compound; symmetry; method; formation energy [eV per atom]
Cu3Ru; I4/mmm; HSE; 0.38
Lu2S2Te; Immm; r²SCAN; -2.09
AlTi3Co4; Im-3m; GGA-PBEsol; -0.49
GaCdAsS; R3m; RPA@r²SCAN; -0.64